DFT results

| Crystal | Space group | Functional | Result |
|---|---|---|---|
| Li3Pt2 | R-3m, #166 | r2SCAN | average volume per atom 14.4 A^3/atom |
| GdMgFeH6 | F-43m | r2SCAN | ω_max(Γ) without LO-TO splitting 1606 1/cm; frequency of the lowest-lying optical mode 164 1/cm; vibrational frequency of hydrogen moving in phase with its own copies 1067 1/cm |